Simulation summary

Compound; Space group; Case; Theory; Calculated minimum direct energy gap [eV]
GeSi2O6; C2; +0.5% uniaxial strain along [010]; HSE06@PBE; 6.684